Simulation summary

Compound	Space group	System	Functional	Remark	Defect concentration nd that lowers κL by 10% at 300 K [cm^-3]	Defect concentration nd that lowers κL by 50% at 300 K [cm^-3]
rhombohedral ZnInGaO4 (zinc indium gallium oxide)	#160	P(O) center, ordered cell, site: O (nearest neighbors 3 Ga, 1 Zn), charge state: -1, carrier scattering excluded, directional avg.	r2SCAN + T-matrix and Boltzmann transport	this method missed its lab check on dopants that give free carriers; the defect's scattering is probably a little low; the real, disordered material conducts heat much less well	1.5e+19	3.7e+20